First-principles data

r2SCAN+D3(BJ)-ATM run on PtAg5 (space group P4/mmm), neutral Pt vacancy, 24-atom cell finished: density of states within about 0.4 eV of the Fermi level = 0.321 states/eV per atom
DFT-PBEsol run on CaCu2Ge (space group P63/mmc), neutral B in an interstitial position, 32-atom cell finished: density of states within about 0.4 eV of the Fermi level = 0.362 states/eV per atom
DFT (r2SCAN) run on LaCu4AsP2 (space group P4/nmm), neutral antisite P on the Cu sublattice, 32-atom cell finished: density of states within about 0.4 eV of the Fermi level = 0.207 states/eV per atom
hybrid DFT (HSE06) run on Ag7Cu (space group Fm-3m), neutral N in an interstitial position, 32-atom cell finished: density of states within about 0.4 eV of the Fermi level = 0.264 states/eV per atom
hybrid DFT (HSE06) run on CoCu (space group P3m1) finished: density of states within about 0.4 eV of the Fermi level = 0.348 states/eV per atom, spin polarisation near the Fermi level = -36.26 %, largest spin moment on one atom = 2.173 μB
DFT (LDA) run on Sc3Ru3ZnGa8 (space group Pm-3m), far pair finished: density of states within about 0.4 eV of the Fermi level = 0.418 states/eV per atom
rMS-RPBEl run on In4N2AsSb (space group Pmm2) finished: density of states within about 0.4 eV of the Fermi level = 0.224 states/eV per atom
DFT (r2SCAN) run on Nb2V3Rh (space group P63/mmc) finished: density of states within about 0.4 eV of the Fermi level = 0.985 states/eV per atom
hybrid DFT (HSE06) run on LaPd2Ge (space group Pnma), Cd dopant on a Pd site, 1 in 16 finished: density of states within about 0.4 eV of the Fermi level = 0.340 states/eV per atom
DFT (r2SCAN) run on Pt3B (space group P2221), Ga dopant on a B site, 1 in 8 finished: density of states within about 0.4 eV of the Fermi level = 0.459 states/eV per atom
r2SCAN+SOC run on MgRh2PdB (space group P4/mmm), neutral antisite Pd on the Rh sublattice, 30-atom cell finished: density of states within about 0.4 eV of the Fermi level = 0.681 states/eV per atom
DFT-PBEsol run on YCo2AlC (space group Cmcm), Hf substituting for Y, 1 in 6 finished: density of states within about 0.4 eV of the Fermi level = 0.604 states/eV per atom
DFT-PBEsol run on LaIr2Al3 (space group P6/mmm), Y dopant on a La site, 1 in 6 finished: density of states within about 0.4 eV of the Fermi level = 0.555 states/eV per atom
r2SCAN+rVV10 run on Ni3Cu (space group I4/mmm), neutral Ni monovacancy (site 3 of 3), 32-atom cell finished: density of states within about 0.4 eV of the Fermi level = 1.082 states/eV per atom, spin polarisation near the Fermi level = -68.14 %, net spin moment of the cell = 14.07 μB, largest spin moment on one atom = 0.716 μB
hybrid DFT (HSE06) run on BaSrPd2Ga2 (space group P-3m1), Si dopant on a Ga site, 1 in 8 finished: density of states within about 0.4 eV of the Fermi level = 0.607 states/eV per atom
LDA (VWN) run on Zr2AuAl3 (space group R-3m), neutral antisite Al on the Au sublattice, 48-atom cell finished: density of states within about 0.4 eV of the Fermi level = 0.697 states/eV per atom
DFT-PBEsol run on La4RhO7 (space group C2/m), neutral H in an interstitial position, 36-atom cell finished: density of states within about 0.4 eV of the Fermi level = 0.176 states/eV per atom
hybrid DFT (HSE06) run on TiNi3Ge2 (space group P63/mmc), Si dopant on a Ge site, 1 in 12 finished: density of states within about 0.4 eV of the Fermi level = 0.485 states/eV per atom
DFT (r2SCAN) run on CaTi2Ir2 (space group I4/mmm), neutral Ca monovacancy, 25-atom cell finished: density of states within about 0.4 eV of the Fermi level = 0.683 states/eV per atom
LAK run on Hf2W2C3Si (space group P63/mmc), Nb dopant on a W site, 25% Nb finished: density of states within about 0.4 eV of the Fermi level = 0.323 states/eV per atom
hybrid DFT (HSE06) run on BaIr2 (space group P4332), neutral O in an interstitial position, 24-atom cell finished: density of states within about 0.4 eV of the Fermi level = 0.481 states/eV per atom
vdW-DF2 run on C15 NbCr2 (space group Fd-3m), Ta substituting for Cr, 1 in 16 finished: density of states within about 0.4 eV of the Fermi level = 1.163 states/eV per atom
DFT (r2SCAN) run on Ti4NbAl11 (space group P4mm), Hf dopant on a Nb site, 1 in 4 finished: density of states within about 0.4 eV of the Fermi level = 0.403 states/eV per atom
DFT-PBEsol run on Sc4Ru7Ge6 (space group Im-3m), Ir dopant on a Ru site (6-fold site), 1 in 14 finished: density of states within about 0.4 eV of the Fermi level = 0.717 states/eV per atom